Simulation summary

Q: What does B3LYP-D4/C-PCM give for the third intermediate in the aqueous cleavage of the Si-O bond of SiF3-OAl(OH)3⁻ (a cluster model of a silicate of Al) by F⁻ (3 further explicit waters, etchant at 1 mol/L, associative path; at this point: adduct) (remark: continuum solvation is poor at so high a charge)?
A: The silicon–oxygen separation along the bond to the leaving group is 1.871 Å.

Q: What does B3LYP-D4/C-PCM give for the second intermediate in the aqueous cleavage of the Si-O bond of Si(OSi(OH)3)2F-OSi(OH)3 (a cluster model of SiO2) by OH⁻ (3 further explicit waters, etchant at 1 mol/L, associative path; at this point: adduct)?
A: The silicon–oxygen separation along the bond to the leaving group is 1.724 Å.

Task: estimate the ωB97X-D3(BJ) result for the transition state for the gas-phase ligand-exchange reaction Si(CH₃)₃(OCH₃) + Al(CH₃)₃ → Si(CH₃)₄ + Al(CH₃O)(CH₃)₂ (singlet path).
Answer: bond-breaking Si···O distance 1.89 Å, bond order (Mayer) of the Si–O bond undergoing cleavage 0.57, bond-breaking Al···C distance 2.08 Å, bond order (Mayer) of the Al–C bond undergoing cleavage 0.62, Si-C distance (forming bond) 2.31 Å and Mayer bond order of the forming Si-C bond 0.52

Task: estimate the B3LYP-D4/C-PCM result for the second transition state in the aqueous cleavage of the Si-O bond of Si(OH)3-OSiH3 (a cluster model of SiO2) by H3PO4 (6 further explicit waters, etchant at 1 mol/L, associative path; at this point: H transfer).
Answer: silicon–oxygen separation along the bond to the leaving group 1.841 Å and imaginary frequency magnitude 329 cm^-1

Task: estimate the B3LYP-D4/C-PCM result for the first intermediate in the aqueous cleavage of the Si-O bond of SiF3-OH by H3PO4 with H3O⁺ (3 further explicit waters, etchant at 1 mol/L, its parts already together, associative path; at this point: adduct).
Answer: silicon–oxygen separation along the bond to the leaving group 1.667 Å

Q: What does ωB97X-D3(BJ) give for the gas-phase formation of SiH₃OCH₂CH₃ and HN(CH₃)₂ from SiH₃N(CH₃)₂ and CH₃CH₂OH by protonolysis?
A: The d(Si–O) of the new bond in the first product is 1.64 Å, the Si-O Mayer BO (bond formed, product 1) is 1.13, the Hirshfeld atomic charge of silicon in product 1 is 0.38 e, the d(H–N) of the new bond in the second product is 1.01 Å and the Mayer bond index for the H-N bond formed in the second product is 0.98.

Q: What does B3LYP-D4/C-PCM give for the sixth intermediate in the aqueous cleavage of the Si-O bond of Si(NH2)2(OH)-OSiH3 (a cluster model of silicon oxynitride) by H3PO4 with H3O⁺ (3 further explicit waters, etchant at 1 mol/L, its parts already together, associative path; at this point: adduct)?
A: The silicon–oxygen separation along the bond to the leaving group is 1.737 Å.

Task: estimate the B3LYP-D4/C-PCM result for the third intermediate (INT3) in the aqueous hydrolysis of the Si-O bond of Si(OSiH₃)F₂-OSiH₃, a cluster model of SiO₂ (4 further explicit waters, in pure water, associative path; at this point: adduct).
Answer: silicon–oxygen separation along the bond to the leaving group 1.922 Å

Q: What does B3LYP-D4/C-PCM give for the fourth transition state in the aqueous cleavage of the Si-O bond of SiF3-OAl(OH)2(H2O) (a cluster model of a silicate of Al) by H3PO4 (3 further explicit waters, etchant at 1 mol/L, associative path; at this point: H transfer)?
A: The silicon–oxygen separation along the bond to the leaving group is 1.894 Å and the imaginary frequency magnitude is 633 cm^-1.

Q: What does B3LYP-D4/C-PCM give for the first transition state in the aqueous cleavage of the Si-O bond of Si(NH2)3-OSiH3 (a cluster model of silicon oxynitride) by H3PO4 with H3O⁺ (3 further explicit waters, etchant at 1 mol/L, its parts already together, associative path; at this point: Si-O forms)?
A: The silicon–oxygen separation along the bond to the leaving group is 1.592 Å, the imaginary frequency magnitude is 48 cm^-1, the Si-O distance (forming bond) is 2.926 Å and the angle between the forming bond and the leaving-group bond is 171 deg.

Q: What does B3LYP-D4/C-PCM give for TS2 for Si–O bond cleavage in SiF₃-OSiH₃ (SiO₂ cluster model) by aqueous H₂F₃⁻ (3 further explicit waters, etchant at 1 mol/L, associative path; at this point: Si-F forms and 4 H transfers)?
A: The silicon–oxygen separation along the bond to the leaving group is 1.698 Å, the imaginary frequency magnitude is 45 cm^-1, the Si-F distance (forming bond) is 2.607 Å and the angle between the forming bond and the leaving-group bond is 79 deg.

Q: What does B3LYP-D4/C-PCM give for the third transition state in the aqueous cleavage of the Si-O bond of Si(CH3)2(OH)-OSiH3 (a cluster model of a low-k organosilicate) by H2PO4⁻ (3 further explicit waters, etchant at 1 mol/L, associative path; at this point: Si-O breaks)?
A: The silicon–oxygen separation along the bond to the leaving group is 2.577 Å and the imaginary frequency magnitude is 78 cm^-1.

Q: What does B3LYP-D4/C-PCM give for the first intermediate in the aqueous cleavage of the Si-O bond of Si(OH)3-OSi(OSiH3)3 (a cluster model of SiO2) by HF with H3O⁺ (3 further explicit waters, etchant at 1 mol/L, its parts already together, associative path; at this point: adduct)?
A: The silicon–oxygen separation along the bond to the leaving group is 1.720 Å, the length of the new Si-F bond is 1.726 Å and the new bond–leaving group bond angle is 177 deg.

Q: What does B3LYP-D4/C-PCM give for the fifth transition state in the aqueous cleavage of the Si-O bond of SiF3-OSn(OH)3 (a cluster model of a silicate of Sn) by OH⁻ (3 further explicit waters, etchant at 1 mol/L, associative path; at this point: Si-O breaks)?
A: The silicon–oxygen separation along the bond to the leaving group is 2.973 Å and the imaginary frequency magnitude is 59 cm^-1.

Q: What does B3LYP-D4/C-PCM give for the first transition state in the aqueous cleavage of the Si-O bond of Si(OH)3-OH by acid hydrolysis with H3O⁺ (1 further explicit water, etchant at 1 mol/L, associative path; at this point: Si-O forms and H transfer)?
A: The silicon–oxygen separation along the bond to the leaving group is 1.759 Å, the imaginary frequency magnitude is 130 cm^-1, the Si-O distance (forming bond) is 2.252 Å and the angle between the forming bond and the leaving-group bond is 178 deg.

Task: estimate the B3LYP-D4/C-PCM result for the third transition state in the aqueous cleavage of the Si-O bond of Si(OH)3-OSiH3 (a cluster model of SiO2) by H3PO4 (6 further explicit waters, etchant at 1 mol/L, associative path; at this point: Si-O breaks).
Answer: silicon–oxygen separation along the bond to the leaving group 2.296 Å and imaginary frequency magnitude 116 cm^-1